With transition-state theory on optB88-vdW//r2SCAN+rVV10, we obtain for the reaction F* + Hf(MeCp)2Me(OMe) → OMe* + Hf(MeCp)2MeF (Hf(MeCp)2Me(OMe) = methoxo(methyl)bis(methylcyclopentadienyl)hafnium) on amorphous SiO2 with a surface F density of 4.1 nm⁻² (A = 1.45 nm², P = 10 Pa) (remark: not checked against measurements; one patch of a glass that a learned potential made; the slab has a lower form) a log10 of the desorption rate constant of the gaseous product in s⁻¹ at 250 °C of 11.5. Calculations on the reaction Ru(chd)(CO)2* + H2 → Ru(chd)(CO)2(H2) (which leaves the surface) on TiN(111), with a full layer of O in the places of the next N, and H on one O in three, carrying the product of Ru(chd)(CO)3 → Ru(chd)(CO)2* + CO (0.93 nm² cell, gas at 10 Pa) with transition-state theory on r2SCAN+rVV10 (remark: not checked against measurements) yield a log10 of the desorption rate constant of the gaseous product in s⁻¹ at 250 °C of 11.0 and a lg of the reactive collision probability at the surface at 250 °C of -6.4.